Within HSE06@PBE, magnesium aluminum nitride (Mg3Al2N4) in C2/c (biaxially strained by +2% in the (100) plane) is found to have a calculated smallest direct gap of 3.708 eV.

Within PBE, Cs2NaBiI6 in Fm-3m (+0.75% biaxial strain in the (111) plane) is found to have an energy relative to the unstrained cell of 0.240 meV/atom and a mean in-plane stress, positive in tension of 0.115 GPa.

An isolated sheet of molybdenum rhenium sulfide (MoReS4) was studied in PBE, where its density of states within about 0.2 eV of the Fermi level equals 0.495 states/eV per atom.

Within PBE+rVV10L, Sc3SbSe3Te3 in Pm (remark: doubtful: it includes the strain energy of another functional's geometry) is found to have an energy of formation of -1.1 eV per atom.

Within LDA, B5N8Sb3 in P3m1 (remark: doubtful: it includes the strain energy of another functional's geometry) is found to have an energy of formation of -0.2 eV per atom.

CrTi5ZrN7 in I4mm (+3.6% shear strain between [001] and [100]) was studied in PBEsol, where its mean distance to the nearest neighbour equals 2.054 Å, its shortest distance from Ti to its first shell of neighbours equals 1.963 Å and its longest distance from Ti to its first shell of neighbours equals 2.313 Å.

Within LDA, ordered Mg0.2Zn0.8S in R3m (biaxially strained by +1% in the (0001) plane) is found to have a volume of 20 Å³ per atom.

Ge2MgO5W in P3m1 was studied in rVV10, where its density equals 5.524 g/cm³, its mean distance to the nearest neighbour equals 2.015 Å, its lattice constant a equals 3.126 Å, its lattice constant c equals 15.40 Å and its mean distance from the W site to its 6 nearest neighbours equals 2.105 Å.

Within PBE, Fe3CoB4 in Pm (-2% uniaxial strain along [001]) is found to have a density of states within about 0.2 eV of the Fermi level of 0.726 states/eV per atom, a spin polarisation near the Fermi level of -74.12 %, a largest spin moment on one atom of 1.242 μB, an energy relative to the unstrained cell of 2.394 meV/atom and a uniaxial stress, positive in tension of -4.654 GPa.

ordered Cs0.5Rb0.5Br in P-3m1 was studied in PBEsol, where its energy of formation equals -1.9 eV per atom.

the Y-Ga compound YGa2 in P6/mmm (uniaxial strain ε = -1.5% along [0001]) was studied in LDA (remark: without LO-TO splitting), where its top optical phonon equals 282 cm⁻¹.

Na2OS in P31m (biaxially strained by -2% in the (0001) plane) was studied in PBE0@PBE, where its calculated smallest direct gap equals 3.555 eV.